First-principles data

Formula & Symmetry & Theory & Calculated band gap [eV] \\
\hline
Ta8Si3C & P422, no. 89 & HSE06 & 0.0 \\
CrMn2Si & Fm-3m & r2SCAN & 0.0 \\
Mg3Zn2S2SeTe2 & Cm & mBJ & 2.6 \\
FrCsKLaI6 & F-43m, no. 216 & PBEsol & 3.4 \\